DFT results

[LAK on r2SCAN geometries] non-crystalline In–Ga–Zn oxide with [In]:[Ga]:[Zn] = 1:1:2, 18 Ga atoms, defect-free, quenched sample 8 (remark: such values missed their lab check; a learned potential made the glass): mean size of the quadrupole coupling C_Q of ⁷¹Ga (over all) = 13.8 MHz, mean size of the quadrupole coupling C_Q of ⁷¹Ga (over the 16 bonded to 4 O) = 14.1 MHz
[HSE06] w-AlN, Co_{Al} center, charge 0, spin 2, about Cs symmetry: net spin on all the Al atoms = 0.10 electrons, net spin on all the Co atoms = 3.04 electrons, net spin on all the N atoms = 0.86 electrons